GGA-PBEsol gives CaMg2Ga2N4 [Cm] a V/N of 12.5 A^3/atom.